{"formula": "Cd₂SnPbP₄", "sg": "I4̄", "xc": "HSEsol", "directionally averaged hole effective mass (harmonic mean) [mₑ]": 0.130}
{"formula": "ordered Cs₀.₅K₀.₅S₀.₅Se₀.₅", "sg": "P3m1", "xc": "LDA", "directionally averaged hole effective mass (harmonic mean) [mₑ]": 2.383}
{"formula": "Na₂ReI₆", "sg": "P3̄1m", "xc": "LDA", "remark": "not the ground state; doubtful", "directionally averaged hole effective mass (harmonic mean) [mₑ]": 1.286}
{"formula": "Li2HfCl6", "sg": "R-3", "xc": "GGA-PBEsol", "directionally averaged hole effective mass (harmonic mean) [mₑ]": 1.757}
{"formula": "H₃CdSI₃", "sg": "P1", "xc": "r2SCAN+D3(BJ)", "remark": "doubtful", "directionally averaged hole effective mass (harmonic mean) [mₑ]": 0.942}
{"formula": "Ca₃SiN₃", "sg": "R3̄", "xc": "r²SCAN", "directionally averaged hole effective mass (harmonic mean) [mₑ]": 1.003, "G_VRH [GPa]": 61.64, "E_Hill [GPa]": 151.1, "C11 [GPa]": 183.9, "C12 [GPa]": 51.49, "C13 [GPa]": 54.22}
{"formula": "YSI", "sg": "Pmmn", "case": "sheet, 2 ML", "xc": "r2SCAN+D3(BJ)-ATM+SOC", "directionally averaged hole effective mass (harmonic mean) [mₑ]": 0.528}
{"formula": "Li₂TlCl₃", "sg": "Immm", "xc": "r2SCAN+SOC", "directionally averaged hole effective mass (harmonic mean) [mₑ]": 0.842}
{"formula": "BiTeCl", "sg": "P6₃mc", "xc": "rev-vdW-DF2", "directionally averaged hole effective mass (harmonic mean) [mₑ]": 0.703}
{"formula": "LiMg₂InSe₄", "sg": "Ama2", "xc": "r²SCAN", "directionally averaged hole effective mass (harmonic mean) [mₑ]": 0.595, "median of the optical transition energies [eV]": 6.260}
{"formula": "TlIn₄I₅", "sg": "Immm", "xc": "WC", "remark": "doubtful", "directionally averaged hole effective mass (harmonic mean) [mₑ]": 0.291}
{"formula": "SrMg₅Se₅S", "sg": "Cm", "xc": "GGA-PBEsol", "directionally averaged hole effective mass (harmonic mean) [mₑ]": 0.409, "energy of mixing ΔE_mix (reference states: SrMg₅Se₆ and SrMg₅S₆, both in space group C2/m) [meV/atom]": 5.660}
{"formula": "MnPbTeO6", "sg": "P312", "xc": "r²SCAN", "remark": "not the ground state", "directionally averaged hole effective mass (harmonic mean) [mₑ]": 0.579, "maximum spin magnetic moment on a single atom [μ_B]": 2.629}
{"formula": "ordered ZnAl₀.₅Ga₁.₅Se₂S₂", "sg": "P222", "xc": "GGA-PBEsol", "remark": "doubtful", "directionally averaged hole effective mass (harmonic mean) [mₑ]": 0.753}
{"formula": "K2SnI6", "sg": "P21/c", "xc": "GGA-PBEsol", "remark": "doubtful", "directionally averaged hole effective mass (harmonic mean) [mₑ]": 2.047}
{"formula": "Na₂TlPO₄", "sg": "I4̄2m", "xc": "GGA-PBEsol", "remark": "doubtful", "directionally averaged hole effective mass (harmonic mean) [mₑ]": 0.862}